Computed values

Task: estimate the r2SCAN result for an O atom (bonded to 3 Ga; 2.85 Å from the defect) at an O vacancy (charge +2; the missing O was bonded to 3 Ga; nearest metals Ga at 2.4 Å, Ga at 2.8 Å, Ga at 2.9 Å, Ga at 3.2 Å and Ga at 3.3 Å) in amorphous 1:4:1 indium-gallium-zinc oxide (remark: not checked against measurements; a learned potential made the glass; includes a lasting rearrangement of the glass; without the cell's charged background, about 0.2 eV higher per unit of positive charge; with the core hole its sign may differ).
Answer: O 1s BE shift (initial state only) vs. mean O BE of the defect-free film 0.10 eV and initial-state contribution to the O 1s binding energy shift, referenced to the same atom with no defect present 0.01 eV

Task: estimate the r2SCAN result for an O atom (bonded to 4 Zn; 2.84 Å from the defect) at interstitial H (charge +1; as a hydroxyl; nearest metals Zn at 2.4 Å, Zn at 2.4 Å, Zn at 2.5 Å, Zn at 2.6 Å and Zn at 2.7 Å) in amorphous In-Zn oxide (In:Zn = 1:5) (remark: not checked against measurements; a learned potential made the glass; includes a lasting rearrangement of the glass; without the cell's charged background, about 0.2 eV higher per unit of positive charge; with the core hole its sign may differ).
Answer: O 1s BE shift (initial state only) vs. mean O BE of the defect-free film 0.01 eV and initial-state contribution to the O 1s binding energy shift, referenced to the same atom with no defect present -0.05 eV

Q: What does r2SCAN give for an O atom (neighbours Ga at 1.91 Å (which has 4 O), Zn at 1.97 Å (4 O), Zn at 2.09 Å (4 O), Zn at 2.21 Å (4 O)) in amorphous Ga-Zn-O with Ga:Zn = 1:2 (defect-free, quenched sample 5) (remark: not checked against measurements; a learned potential made the glass)?
A: The O 1s BE shift (initial state only) vs. mean O BE of the defect-free film is 0.06 eV.

Task: estimate the r2SCAN result for an O atom (of a hydroxyl; neighbours Zn at 2.07 Å (which has 5 O), Zn at 2.07 Å (5 O), Zn at 2.11 Å (4 O); H at 0.969 Å; 0.97 Å from the defect) at interstitial H (charge -1; as a hydroxyl; nearest metals Zn at 2.4 Å, Zn at 2.5 Å, Zn at 2.6 Å, Zn at 2.6 Å and Zn at 2.8 Å) in amorphous Ga-Zn-O with Ga:Zn = 1:5 (remark: not checked against measurements; a learned potential made the glass; it may ionize in a larger cell; metals trap two of the electrons, and in HSE06 such forms are almost never as stable as charge +1; includes a lasting rearrangement of the glass; without the cell's charged background, about 0.2 eV higher per unit of positive charge; with the core hole its sign may differ).
Answer: O 1s BE shift (initial state only) vs. mean O BE of the defect-free film 0.47 eV and initial-state contribution to the O 1s binding energy shift, referenced to the same atom with no defect present 0.92 eV

Task: estimate the r2SCAN result for an O atom (bonded to 1 In and 2 Ga; 2.34 Å from the defect) at interstitial H (charge +1; as a hydroxyl; nearest metals In at 2.5 Å, In at 2.7 Å, Ga at 2.7 Å, In at 2.7 Å and In at 2.9 Å) in amorphous In-Ga oxide (In:Ga = 2:1) (remark: not checked against measurements; a learned potential made the glass; without the cell's charged background, about 0.2 eV higher per unit of positive charge; with the core hole its sign may differ).
Answer: O 1s BE shift (initial state only) vs. mean O BE of the defect-free film 0.10 eV and initial-state contribution to the O 1s binding energy shift, referenced to the same atom with no defect present 0.14 eV

Q: What does r2SCAN give for an O atom (bonded to 3 Ga; 3.16 Å from the defect) at an O vacancy (charge 0; the missing O was bonded to 1 In and 2 Ga; nearest metals Ga at 1.4 Å, In at 2.0 Å, Ga at 2.7 Å, Ga at 2.9 Å and Ga at 3.3 Å) in amorphous In-Ga-O with In:Ga = 1:5 (remark: not checked against measurements; a learned potential made the glass; with the core hole its sign may differ)?
A: The O 1s BE shift (initial state only) vs. mean O BE of the defect-free film is 0.49 eV and the initial-state contribution to the O 1s binding energy shift, referenced to the same atom with no defect present is 0.52 eV.

Task: estimate the r2SCAN result for an O atom (neighbours Ga at 1.88 Å (which has 3 O), In at 2.07 Å (5 O), In at 2.10 Å (6 O); 2.94 Å from the defect) at an O vacancy (charge 0; the missing O was bonded to 2 In, 1 Ga and 1 Zn; nearest metals Ga at 1.4 Å, In at 2.0 Å, In at 2.2 Å, Zn at 2.6 Å and Ga at 3.2 Å) in amorphous 3:1:1 indium-gallium-zinc oxide (remark: not checked against measurements; a learned potential made the glass; it may ionize in a larger cell; with the core hole its sign may differ).
Answer: O 1s BE shift (initial state only) vs. mean O BE of the defect-free film -0.28 eV and initial-state contribution to the O 1s binding energy shift, referenced to the same atom with no defect present -0.36 eV

Task: estimate the r2SCAN result for an O atom (bonded to 2 Ga and 1 Zn; to 1 In, 2 Ga and 1 Zn without the defect; 3.15 Å from the defect) at an O vacancy holding one H (charge -1; as H on metal; the missing O was bonded to 2 In and 2 Ga; nearest metals Ga at 1.6 Å, In at 2.1 Å, Ga at 2.2 Å, In at 2.8 Å and Zn at 3.4 Å) in amorphous 3:2:1 indium-gallium-zinc oxide (remark: not checked against measurements; a learned potential made the glass; it may ionize in a larger cell; metals trap two of the electrons, and in HSE06 such forms are almost never as stable as charge +1; without the cell's charged background, about 0.2 eV higher per unit of positive charge; with the core hole its sign may differ).
Answer: O 1s BE shift (initial state only) vs. mean O BE of the defect-free film 0.34 eV and initial-state contribution to the O 1s binding energy shift, referenced to the same atom with no defect present -0.09 eV

Task: estimate the r2SCAN result for an O atom (bonded to 1 In, 1 Ga and 1 Zn; 3.28 Å from the defect) at an O vacancy with one H 3.9 Å away (charge -1; as H on metal; the missing O was bonded to 1 In, 2 Ga and 1 Zn; the metals nearest to the vacant site are Ga at 1.8 Å, In at 2.0 Å, In at 2.2 Å, Zn at 2.5 Å and In at 3.2 Å) in amorphous In-Ga-Zn oxide (In:Ga:Zn = 1:2:1) (remark: not checked against measurements; a learned potential made the glass; the structure isn't a minimum in HSE06; metals trap two of the electrons, and in HSE06 such forms are almost never as stable as charge +1; without the cell's charged background, about 0.2 eV higher per unit of positive charge; with the core hole its sign may differ).
Answer: O 1s BE shift (initial state only) vs. mean O BE of the defect-free film 0.04 eV and initial-state contribution to the O 1s binding energy shift, referenced to the same atom with no defect present -0.12 eV

Task: estimate the r2SCAN result for an O atom (bonded to 1 Ga and 2 Zn; 3.75 Å from the defect) at interstitial H (charge -1; as a hydroxyl; nearest metals Zn at 2.5 Å, Ga at 2.6 Å, Ga at 2.6 Å, Zn at 2.7 Å and Zn at 2.9 Å) in amorphous Ga-Zn-O with Ga:Zn = 1:1 (remark: not checked against measurements; a learned potential made the glass; metals trap two of the electrons; without the cell's charged background, about 0.2 eV higher per unit of positive charge; with the core hole its sign may differ).
Answer: O 1s BE shift (initial state only) vs. mean O BE of the defect-free film -0.31 eV and initial-state contribution to the O 1s binding energy shift, referenced to the same atom with no defect present 0.02 eV

Task: estimate the r2SCAN result for an O atom (neighbours Ga at 1.84 Å (which has 4 O), Ga at 1.91 Å (5 O), Ga at 1.98 Å (5 O)) in amorphous Ga-Zn oxide (Ga:Zn = 5:1) (defect-free, quenched sample 5) (remark: not checked against measurements; a learned potential made the glass).
Answer: O 1s BE shift (initial state only) vs. mean O BE of the defect-free film -0.11 eV

Task: estimate the r2SCAN result for an O atom (bonded to 2 In and 1 Ga; 3.07 Å from the defect) at interstitial H (charge -1; as H on metal; nearest metals In at 1.8 Å, In at 2.0 Å, Zn at 2.4 Å, Zn at 2.7 Å and In at 3.2 Å) in amorphous 2:1:2 indium-gallium-zinc oxide (remark: not checked against measurements; a learned potential made the glass; usually not the lowest form at this charge; without the cell's charged background, about 0.2 eV higher per unit of positive charge; with the core hole its sign may differ).
Answer: O 1s BE shift (initial state only) vs. mean O BE of the defect-free film -0.20 eV and initial-state contribution to the O 1s binding energy shift, referenced to the same atom with no defect present -0.04 eV